Simulation summary

W2HfSnS8 [C2/m] by r2SCAN (remark: doubtful: it includes the strain energy of another functional's geometry) -> formation energy -0.82 eV/atom
molybdenum boron carbide (Mo₂BC) [I-4m2] by PBEsol -> formation energy 0.02 eV/atom
InB4Sb5 [R3m] by revTPSS (remark: doubtful: it includes the strain energy of another functional's geometry) -> formation energy 0.40 eV/atom
MgHgTe₁₀ [C2/m] by r2SCAN+D3(BJ) (remark: doubtful: it includes the strain energy of another functional's geometry) -> formation energy -0.05 eV/atom
WMo₂VSe₈ [Pmm2] by PBE (remark: doubtful: it includes the strain energy of another functional's geometry) -> formation energy -0.63 eV/atom
Cd₂ZnSeTe₂ [P3m1] by PET-OMAD-S (machine-learned potential) -> formation energy -0.43 eV/atom
HfZrSnTe6 [P3m1] by PBE+D3(BJ) -> formation energy -0.59 eV/atom
hafnium(III) chloride (HfCl₃) [P-31m] by rVV10 (remark: doubtful: it includes the strain energy of another functional's geometry) -> formation energy -1.83 eV/atom; vs lab value: HfCl3 (phase not stated): formation enthalpy = -778 kJ/mol